DFT results

1. amorphous In-Ga oxide (In:Ga = 1:1), O atom (bonded to 2 In and 1 Ga; to 1 In and 2 Ga without the defect; 1.95 Å from the defect) at an O vacancy (charge +2; the missing O was bonded to 4 In; nearest metals In at 2.1 Å, In at 2.2 Å, In at 2.2 Å, In at 2.2 Å and Ga at 3.4 Å): DFT-r2SCAN (remark: such values missed their lab check; a learned potential made the glass) quadrupole coupling C_Q of ¹⁷O 4.93 MHz, field-gradient asymmetry η 0.58
2. amorphous ternary oxide containing gallium and zinc in a mole ratio of 2 to 1, O atom (bonded to 2 Ga and 1 Zn at 1.83 to 1.95 Å), non-defective cell, melt-quench realization 4: r2SCAN with semicore states (remark: such values missed their lab check; a learned potential made the glass) quadrupole coupling C_Q of ¹⁷O 6.12 MHz
3. amorphous ternary oxide containing gallium and zinc in a mole ratio of 1 to 5, O atom (bonded to 2 Ga and 1 Zn; 2.99 Å from the defect) at interstitial H (charge -1; as a hydroxyl; nearest metals Zn at 2.5 Å, Zn at 2.5 Å, Zn at 3.3 Å, Zn at 3.4 Å and Zn at 3.6 Å): LAK on r2SCAN geometries (remark: such values missed their lab check; a learned potential made the glass; it may ionize in a larger cell; metals trap two of the electrons, and in HSE06 such forms are almost never as stable as charge +1) quadrupole coupling C_Q of ¹⁷O 5.27 MHz
4. amorphous InGaZnO_x (In/Ga/Zn molar ratio 2/1/3), O atom (bonded to 1 Ga and 3 Zn; 3.01 Å from the defect) at an O vacancy holding one H (charge +1; as H on metal; the missing O was bonded to 2 In, 1 Ga and 1 Zn; nearest metals Ga at 1.7 Å, In at 2.2 Å, In at 2.5 Å, Zn at 2.5 Å and Ga at 3.2 Å): LAK on r2SCAN geometries (remark: such values missed their lab check; a learned potential made the glass) quadrupole coupling C_Q of ¹⁷O -3.34 MHz
5. amorphous ternary oxide containing indium and zinc in a mole ratio of 2 to 1, O atom (bonded to 2 In and 2 Zn at 1.95 to 2.44 Å), non-defective cell, melt-quench realization 8: r2SCAN with semicore states (remark: such values missed their lab check; a learned potential made the glass) quadrupole coupling C_Q of ¹⁷O 1.95 MHz
6. amorphous In-Ga-Zn oxide (In:Ga:Zn = 2:1:1), O atom (bonded to 4 In; 3.72 Å from the defect) at interstitial H (charge +1; as a hydroxyl; nearest metals Zn at 2.5 Å, In at 2.5 Å, Ga at 2.7 Å, In at 2.7 Å and In at 2.9 Å): LAK on r2SCAN geometries (remark: such values missed their lab check; a learned potential made the glass; includes a lasting rearrangement of the glass) quadrupole coupling C_Q of ¹⁷O -3.17 MHz
7. amorphous InGaZnO_x (In/Ga/Zn molar ratio 1/1/2), O atom (bonded to 2 In and 2 Zn; 3.44 Å from the defect) at an O vacancy with one H 4.3 Å away (charge -1; as H on metal; the missing O was bonded to 2 In and 2 Zn; the metals nearest to the vacant site are In at 1.7 Å, Zn at 1.9 Å, Zn at 2.0 Å, Zn at 2.6 Å and Zn at 3.3 Å): HSE06 on r2SCAN geometries (remark: such values missed their lab check; a learned potential made the glass; it may ionize in a larger cell; metals trap two of the electrons, and in HSE06 such forms are almost never as stable as charge +1; includes a lasting rearrangement of the glass) quadrupole coupling C_Q of ¹⁷O 3.09 MHz
8. amorphous ternary oxide containing gallium and zinc in a mole ratio of 1 to 1, O atom (bonded to 1 Ga and 2 Zn; 3.80 Å from the defect) at interstitial H (charge +1; as a hydroxyl; nearest metals Zn at 2.4 Å, Zn at 2.4 Å, Zn at 2.6 Å, Ga at 2.7 Å and Zn at 2.7 Å): LAK on r2SCAN geometries (remark: such values missed their lab check; a learned potential made the glass; includes a lasting rearrangement of the glass) quadrupole coupling C_Q of ¹⁷O 4.47 MHz